Computed values

| compound | space group | system | method | calculated direct band gap [eV] |
|---|---|---|---|---|
| rutile FeF₂ | - | shear strain of +1.12% between the [110] and [001] directions | GGA-PBE | 0.419 |
| K₂SnCl₆ | Fm3̄m | -1.2% strain applied along the [110] axis | GW (G₀W₀@PBE) | 4.615 |